Ag1 Cu3 Pd2 (P4/mmm) was studied in DFT-HSE06 (remark: without LO-TO splitting), where its highest zone-center phonon frequency equals 208 cm⁻¹.

Within PET-MAD-S 1.6+D3(BJ) (machine-learned potential), Be4Te3Se (Amm2) (+3% biaxial strain in the (010) plane) (remark: without LO-TO splitting) is found to have a highest zone-center phonon frequency of 503 cm⁻¹.

Within DFT-PBEsol, Cd1 Na1 P1 (P63/mmc) (remark: without LO-TO splitting) is found to have a highest zone-center phonon frequency of 287 cm⁻¹.

molybdenum diarsenide (P-6m2) (on the lattice of CrAs2) was studied in BEEF-vdW (remark: without LO-TO splitting), where its highest zone-center phonon frequency equals 361 cm⁻¹.

Cs2 F6 In1 Tl1 (Fm-3m) was studied in DFT-PBEsol (remark: without LO-TO splitting), where its highest zone-center phonon frequency equals 482 cm⁻¹.

Al2 As1 In4 P1 Sb4 (C2) (at 1 GPa) was studied in SevenNet-l3i5 (machine-learned potential) (remark: without LO-TO splitting), where its highest zone-center phonon frequency equals 357 cm⁻¹.

Within DFT-PBEsol, Ga1 In2 P3 (R3) (remark: without LO-TO splitting) is found to have a highest zone-center phonon frequency of 351 cm⁻¹.

Within HISS, Bi1 P1 Sc2 (P63/mmc) (at 0.5 GPa) (remark: without LO-TO splitting) is found to have a highest zone-center phonon frequency of 304 cm⁻¹.